Simulation summary

## InPF6 (R-3)
DSH results
calculated smallest direct gap: 8.064 eV

## tetragonal Cu2AlIn5P4S4 (I-42m)
HSE results
calculated smallest direct gap: 1.419 eV